With PBEsol, we obtain for neutral H at an interstitial site (Hᵢ) in fcc Au (27-atom cell) a largest shift of a host atom of 0.093 Å.

Calculations on CdTeMoO6 (space group P-421m) with HSE06@PBE yield a computed smallest direct gap of 4.736 eV. As measured, it has a band gap of 3.59 eV (tetragonal).

With LDA, we obtain for zinc-blende SnSi a volume of 26.7 Å³ per atom.

Calculations on the neutral Te self-interstitial (Teᵢ) in NiAs-type MnTe (36-atom cell) with PBE yield a density of states within about 0.4 eV of the Fermi level of 0.393 states/eV per atom, a spin polarisation near the Fermi level of -2.21 %, a net spin moment of the cell of 0.226 μB and a largest spin moment on one atom of 3.977 μB.

Calculations on an Al atom occupying an Ir lattice site (Al_Ir) in tetragonal IrO₂ (space group P4₂/mnm, #136) (1 in 8) with PET-OMat-S (machine-learned potential) yield a substitution energy of -5.46 eV.

With PBE+D3(BJ), we obtain for a 2D sheet of trigonal HfTe₂ (space group P3̄m1, #164) (1 layer) a density of states within about 0.2 eV of the Fermi level of 0.294 states/eV per atom.

Calculations on a 2D sheet of CrIBr₂ with r2SCAN (remark: doubtful: it includes the strain energy of another functional's geometry) yield a formation energy of -1.07 eV per atom.

Calculations on a neutral As vacancy in Hf3As2S3 (space group P-62m) (24-atom cell) with PBE yield a mean outward shift of the defect site's first shell of neighbours of 0.227 Å and a largest shift of a host atom of 0.336 Å.

With PBEsol, we obtain for trigonal CdHgZn₂S₄ (space group P3m1, #156) (under +2.4% of biaxial strain in the (0001) plane) a lattice constant a of 4.039 Å and a lattice constant c of 12.87 Å.

With PBEsol, we obtain for neutral Cd on the Zn site (Cd_Zn) (site 2 of 2) in trigonal CdZnS₂ (space group P3m1, #156) (32-atom cell) a computed widest gap near the Fermi level of 1.288 eV and a computed gap between filled and empty levels of 1.288 eV.

With PBEsol, we obtain for a neutral missing Hf atom (v_Hf) in rhombohedral HfZr (space group R3̄m, #166) (32-atom cell, Zr-rich) a formation energy of 2.21 eV.

With MS2, we obtain for cubic AlAs a computed smallest direct gap of 2.530 eV. In experiments on it, the smallest direct gap is 3.02 eV (zincblende, 300 K).

Calculations on Cd3Hg3S3Te2Se (space group P31m) with Stillinger-Weber (force field) yield a bulk modulus of 52 GPa.

With PBEsol, we obtain for orthorhombic In₃PSbAs (space group Pmm2, #25) a formation energy of -0.14 eV per atom.

Calculations on a (110)-cut slab of SrAg₂ (about 8 Å thick) with PBEsol yield a work function of 3.29 eV.

With HSE06@PBE, we obtain for a 2D sheet of trigonal MoSeTe (space group P3m1, #156) (2 layers) a computed band gap of 1.16 eV.

Calculations on a neutral missing Se atom (v_Se) in orthorhombic Sn₂SSe (space group Pmn2₁, #31) (32-atom cell, from the pure elements) with LDA (remark: doubtful: it includes the strain energy of another functional's geometry) yield a formation energy of 2.45 eV.

With PBEsol, we obtain for trigonal WMo₃N₄ (space group P3̄m1, #164) a density of states within about 0.4 eV of the Fermi level of 0.391 states/eV per atom.

Calculations on the (0001) face of β-Si₃N₄ (space group P6₃/m, #176) (7.3 Å film) with PBE+D3(BJ) yield a computed band gap of 1.95 eV. Measurements on bulk Si3N4 (amorphous) find a band gap of 5.0 eV (stoichiometric).

With PBEsol, we obtain for a Mn atom occupying an Au lattice site (Mn_Au) in rhombohedral Na₃AuS₂ (space group R3̄c, #167) (1 in 4) a substitution energy of 1.42 eV.

With PET-MAD-S 1.6+D3(BJ) (machine-learned potential), we obtain for rhombohedral GaS (space group R3m, #160) a formation energy of -0.85 eV per atom. Experiment gives GaS (P63/mmc) a formation enthalpy of -209.3 kJ/mol, or -1.085 eV/atom (298 K).

Calculations on a neutral Cl vacancy (site 2 of 3) in Li6Cl5Br (space group P2/m) (24-atom cell) with PBE+D3(BJ) yield a net spin moment of the cell of 1 μB and a largest spin moment on one atom of 0.251 μB.

With PBEsol, we obtain for a 2D sheet of NbSnPtSe₅S an energy of mixing from NbSnPtS6 and NbSnPtSe6 as such sheets of -1.112 meV/atom.

Calculations on tetragonal MnCoFe₅Ni (space group P4/mmm, #123) with PET-OMat-S (machine-learned potential) yield a volume of 11.3 Å³ per atom.

Calculations on Sr2HgBi2 (space group Ibam) with MACE-MPA-0 (machine-learned potential) yield a shear modulus (Hill average) of 8.89 GPa, a Young's modulus (Hill average) of 24.38 GPa, a highest zone-centre vibration of the computed cell of 124.3 cm⁻¹, a Poisson's ratio (Hill average) of 0.370, a longitudinal speed of sound in a polycrystal of 2.455 km/s and a transverse speed of sound in a polycrystal of 1.113 km/s.

With PBEsol, we obtain for the (10-10) surface of Sc2InN3 (space group P-3m1) (8.4 Å film) an ionization energy of 3.73 eV.

With PBEsol, we obtain for neutral Sc on the Al site (Sc_Al) in orthorhombic Sc₃AlN₄ (space group Pmmm, #47) (under +0.75% of biaxial strain in the (100) plane ({110} on the underlying cubic axes), 32-atom cell) a mean outward shift of the defect site's first shell of neighbours of 0.061 Å and a largest shift of a host atom of 0.074 Å.

Calculations on monoclinic Sb₄S₃Se₃ (space group P2/m, #10) with r²SCAN+D3(BJ) yield a hole mass (harmonic mean over directions) of 0.448 m_e.

With PBE, we obtain for alpha-quartz SiO₂ (remark: doubtful: it includes the strain energy of another functional's geometry) a formation energy of -2.68 eV per atom. Experimentally, it has a formation enthalpy of -3.147 eV/atom (low quartz (α-quartz), 298 K).

With PBEsol, we obtain for the (001) face of high-temperature clinoenstatite (MgSiO₃) (9.8 Å film) a surface energy of 1.14 J/m².

With r2SCAN, we obtain for the (112̄0) face of hexagonal RbSrCO₃F (space group P6̄m2, #187) (7.9 Å film) an electron affinity of 1.31 eV.

With PBEsol, we obtain for the (100) face of orthorhombic Cs₂LiVS₄ (space group Fddd, #70) (7.3 Å film) a surface energy of 0.83 J/m².